First-principles data

Compound  Space group  Theory  Formation energy [eV per atom]
SnAu2Mn  Fm-3m, #225  DFT (PBEsol)  0.0